| compound | space group | system | method | remark | result |
|---|---|---|---|---|---|
| bare Co(0001) surface | - | reaction Ti(NMe2)4 → C8H23N4Ti* + H* (by C-H scission; Ti(NMe2)4 = tetrakis(dimethylamido)titanium), at a gas pressure of 10 Pa, in a 0.84 nm² simulation cell | transition-state theory on r2SCAN+rVV10 | this method missed its lab check on sticking probabilities; assumes that the H is carried off; crowded by its periodic images; with estimated vibrations | log10(net TOF / s⁻¹) at 150 °C, without competing reactions 4.2; log10(net TOF / s⁻¹) at 250 °C, without competing reactions 4.2; log10(net TOF / s⁻¹) at 350 °C, without competing reactions 4.1; log10(net TOF / s⁻¹) at 450 °C, without competing reactions 4.1 |
| Al(N(CH<sub>3</sub>)<sub>2</sub>)3* + CuI* → Al(N(CH<sub>3</sub>)<sub>2</sub>)3I* + Cu* on the Al-terminated θ-CuAl<sub>2</sub>(001) surface | - | - | RPBE//rev-vdW-DF2 | the saddle is only one stage's, and another may be higher; DFT didn't follow the whole path | E<sub>TS</sub> − E<sub>IS</sub>, with the reactants adsorbed separately as the initial state 1.43 eV |
| CoSi<sub>2</sub> | No. 225 | suspended (110)-oriented film, 0.75 nm in thickness,, 4-atomic-layer slab, ordered O adsorption on the top side at a coverage of 5 × 10¹⁴ atoms/cm², conduction along [1-10] at 300 K | r2SCAN | not checked against measurements | ballistic conductance divided by width (G<sub>b</sub>/W) 6.10 G₀/nm; ballistic Landauer conductance per cross-sectional area G/A 0.629 ×10¹⁵ S/m²; conductance per unit cross section relative to bulk in the ballistic limit 0.787; CRTA conductivity divided by the bulk value at identical τ 0.532; ballistic conductance relative to the clean film along the same crystal direction 0.840 |
| Sr-doped monoclinic Hf<sub>0.5</sub>Zr<sub>0.5</sub>O<sub>2</sub> (P21/c) with Sr on 3.12% of cation sites and charge-compensating vacancies on 1.56% of O sites | - | on a (001) polar-phase template at +1% epitaxial strain, in its own energetically favored orientation, one Zr<sub>16</sub>Hf<sub>15</sub>SrO<sub>63</sub> quasirandom configuration | r2SCAN+rVV10 | not checked against measurements | shortest axis of the pseudocubic unit cell 5.097 Å; b<sub>pc</sub> (a<sub>pc</sub> ≤ b<sub>pc</sub> ≤ c<sub>pc</sub>) 5.239 Å; largest pseudocubic lattice parameter 5.314 Å |
| [WOF<sub>3</sub>(H<sub>2</sub>O)<sub>2</sub>]⁰(aq) | - | distorted octahedral geometry, doublet spin state | ωB97M-V/SMD//B3LYP-D4 with no outer waters | - | W charge in Knizia's intrinsic atomic orbital scheme 2.03 e; average intrinsic atomic orbital (IAO) charge per F ligand -0.59 e; IAO charge on the oxo ligand -0.63 e; average H2O ligand charge (IAO) 0.19 e; maximum hydrogen IAO charge 0.456 e; spin population on W 0.93 |
| α-quartz O<sub>2</sub>Si | No. 154 | silicon self-interstitial, charge +1, spin 1/2, about C1 symmetry, nucleus: O with 2 Si at 1.60 to 1.64 Å, 2.78 Å from the atom with the most spin | HSE06 | the state is in doubt | Fermi contact hyperfine coupling a<sub>iso</sub> of ¹⁷O -34.7 MHz; uniaxial hyperfine constant b of the oxygen-17 nucleus (A∥ = a + 2b) -7.41 MHz; ¹⁷O NQCC -5.34 MHz; EFG asymmetry (V<sub>xx</sub> − V<sub>yy</sub>)/V<sub>zz</sub> 0.08; atomic spin population (Voronoi partitioning) 0.066 electrons; integrated s spin density inside the atomic PAW sphere 0.004 electrons |
| hydroxylated m-ZrO<sub>2</sub>(-111) with 4.5 bridging OH/nm² | - | reaction C4H12NSi* + H2 → C4H13NSi + H* at a full inhibitor layer of bis(dimethylamino)dimethylsilane (bound by SiMe2(NMe2)2 + H* → SiC4H12N* + C2H7N; 2.3 per nm²), at a gas pressure of 10 Pa, in a 1.33 nm² simulation cell | transition-state theory on optB88-vdW//r2SCAN+rVV10 | r2SCAN+rVV10 missed its lab check on layers' densities and losses; a higher saddle may lie on the way | log10(net TOF / s⁻¹) at 150 °C, without competing reactions -20.1; log10(net TOF / s⁻¹) at 250 °C, without competing reactions -15.8; log10(net TOF / s⁻¹) at 350 °C, without competing reactions -13.0; log10(net TOF / s⁻¹) at 450 °C, without competing reactions -10.9 |
| amorphous In-Zn-O with In:Zn = 1:1 | - | O atom (bonded to 2 In and 2 Zn; 2.54 Å from the defect) at an O vacancy holding two H (charge 0; as two H on metals; the missing O was bonded to 2 In and 1 Zn; nearest metals Zn at 1.9 Å, In at 2.0 Å, In at 2.1 Å, In at 3.1 Å and In at 3.4 Å) | HSE06 on r2SCAN geometries | such values missed their lab check; a learned potential made the glass; includes a lasting rearrangement of the glass | ¹⁷O quadrupole coupling C_Q (eQV_zz/h) -2.34 MHz |